First-principles data

a-InGaZnO₄ (low density, 4.75 g/cc), O atom (of a hydroxyl; neighbours Zn at 2.12 Å (which has 4 O), Zn at 2.13 Å (4 O), In at 2.21 Å (6 O); H at 0.996 Å; 1.0 Å from the defect) at interstitial H (charge +1; as a hydroxyl; nearest metals Zn at 2.5 Å, In at 2.6 Å, Zn at 2.6 Å, In at 2.8 Å and In at 3.0 Å) / r²SCAN (remark: not checked against measurements; a learned potential made the glass; without the cell's charged background, about 0.2 eV higher per unit of positive charge; with the core hole its sign may differ) / O 1s BE shift (initial state only) vs. mean O BE of the defect-free film: 1.59 eV / O 1s binding energy shift in the initial-state approximation, relative to the same atom without the defect: 1.40 eV